Simulation summary

optB86b-vdW gives Ba4 Bi1 O10 Sb3 in P1 (remark: doubtful: it includes the strain energy of another functional's geometry) a formation energy from the elements of -2.25 eV per atom.
AM05 gives Ag1 La1 Sn1 Sr1 in F-43m a density of electronic states g(E) within roughly 0.2 eV on either side of the Fermi level of 0.510 states/eV per atom and an average electron speed at the Fermi level of 3.269 10⁵ m/s.
hybrid DFT (HSE06) predicts that BiSeO in I4/mmm has a calculated smallest direct gap of 1.304 eV.
LMBJ predicts that magnesium metagermanate in P2_1/m (remark: doubtful) has a harmonic mean of the directional hole effective masses of 4.195 m_e.
WC predicts that Ag5 Cu1 La4 Pt2 in Fmm2 (remark: doubtful: it includes the strain energy of another functional's geometry) has a formation energy from the elements of -0.42 eV per atom.
DFT (r2SCAN) gives Ge2 Hf1 La1 Ni2 in P-3m1 a density of 8.827 g/cm³, an average nearest-neighbor distance of 2.601 Å, an a-axis length of 4.173 Å, a c-axis length of 7.236 Å and an average Hf-site bond length (12 nearest neighbors) of 2.776 Å.
r²SCAN+D3(BJ)-ATM predicts that Fr1 Ga1 O2 in I-42d (-2.4% biaxial strain in the (001) plane) has a volume per atom of 18.1 Å³ per atom.
PET-OMAD-S (machine-learned potential) predicts that chalcopyrite BeSiAs2 has a volume per atom of 18.8 Å³ per atom.
DFT-PBEsol predicts that Al8 As3 P4 Sb1 in P3m1 (remark: without LO-TO splitting) has a highest optical phonon frequency at Γ of 454 cm⁻¹.
DFT-PBEsol gives CdHgSeTe in R3m (+3% biaxial strain in the (0001) plane, other dimensions held) (remark: without LO-TO splitting) a highest optical phonon frequency at Γ of 158 cm⁻¹.
PET-OMAD-S (machine-learned potential) gives fluorite-type PtSn2 (+2% biaxial strain in the (111) plane, other dimensions held) a lowest optical phonon frequency at Γ (imaginary shown as negative) of 110.4 cm⁻¹.
MACE-MPA-0 (machine-learned potential) predicts that Si2Ge3C in Imm2 (+2.25% shear strain between [010] and [100]) (remark: without LO-TO splitting) has a highest optical phonon frequency at Γ of 485 cm⁻¹.
PBEsol+DMFT predicts that PdTeO3 in P21/m (-1% biaxial strain in the (001) plane) has a largest paramagnetic-state d-shell local moment at long times of 0.025 Bohr magnetons and a highest instantaneous on-site magnetic moment of the d electrons of 0.799 Bohr magnetons.
r²SCAN+D3(BJ)-ATM gives Y2LuAlO6 in R-3 (+2% biaxial strain in the (10-10) plane) a calculated bandgap energy of 4.74 eV.
PET-OMat-S+D3(BJ) (machine-learned potential) predicts that Sn3Pt2S8Se2 in P3m1 has a formation energy from the elements of -0.48 eV per atom.
r²SCAN+D3(BJ) predicts that SiH in R-3m has an a-axis length of 3.865 Å, a c-axis length of 14.60 Å, a density of 1.535 g/cm³ and an average nearest-neighbor distance of 1.487 Å.
DFT (r2SCAN) predicts that Cl4 F1 Li5 in R-3m has a conduction-band effective mass of 0.89 m_e.
rev-vdW-DF2 predicts that Hf1 S1 Se1 in P3m1 (1 + 1 superlattice) has a maximum zone-centre phonon frequency ω_max of the modelled cell of 299.3 cm⁻¹.
hybrid DFT (HSE06) predicts that Al1 Ga2 In1 S4 Se2 in P1 (+2.4% uniaxial strain along [010]) has an a-axis length of 6.691 Å, a cell parameter along the b axis of 6.846 Å, a c-axis length of 6.777 Å, a density of 3.809 g/cm³, an average nearest-neighbor distance of 2.330 Å and a shortest bond length from Se to its first coordination sphere of 2.321 Å.
DFT-PBEsol predicts that Al4 Rh1 Ti1 in Cmmm has a density of electronic states g(E) within roughly 0.2 eV on either side of the Fermi level of 0.712 states/eV per atom.
DFT-PBEsol gives Au4 Si1 in I-42m (-4.5% uniaxial strain along [110], other dimensions held) a density of electronic states g(E) within roughly 0.2 eV on either side of the Fermi level of 0.129 states/eV per atom, a total energy per atom referenced to zero strain of 18.88 meV/atom and a σ (uniaxial, tension positive) of -8.371 GPa.
MS0 predicts that F6 K1 Rh1 in R-3 (at 15 GPa) has a largest atomic spin magnetic moment of 1.200 Bohr magnetons.
rigid-ion Morse (force field) predicts that reidite (ZrSiO4) in I41/a (+2.4% biaxial strain in the (001) plane) has a total energy per atom referenced to zero strain of 20.39 meV/atom and a half-trace of the in-plane stress tensor (compression negative) of 13.03 GPa.
mBEEF predicts that Al1 P1 S1 Zn1 in R3m has a harmonic mean of the directional hole effective masses of 0.404 m_e.
optB88-vdW gives Au4 Ti1 in I4/m (remark: doubtful: it includes the strain energy of another functional's geometry) a formation energy from the elements of -0.28 eV per atom.
DFT-PBEsol gives Al2 As3 Ga1 in P31m (on the lattice of GaAl2P3) a calculated bandgap energy of 1.22 eV.
rVV10 predicts that As1 Ca1 Mn1 in P4/nmm has a volume per atom of 19.3 Å³ per atom.
DFT (r2SCAN) gives C7 Si4 Ti3 in R3m an a-axis length of 3.165 Å, a c-axis length of 55.63 Å, a density of 3.510 g/cm³ and an average nearest-neighbor distance of 1.927 Å.
SevenNet-0 (machine-learned potential) gives antiperovskite Gd3AlC a lowest optical phonon frequency at Γ (imaginary shown as negative) of 58.93 cm⁻¹.
hybrid DFT (HSE06) gives Pd2 Pt1 Sc1 in P4/mmm (at 10 GPa) a lowest optical phonon frequency at Γ (imaginary shown as negative) of 138.4 cm⁻¹.
optB88-vdW gives half-Heusler HfPtGe (+2.4% uniaxial strain along [001]) a total energy per atom referenced to zero strain of 4.151 meV/atom and a σ (uniaxial, tension positive) of 2.808 GPa.
DSH predicts that Cd2 K2 Sn1 Te4 in C2/m has a calculated bandgap energy of 1.80 eV.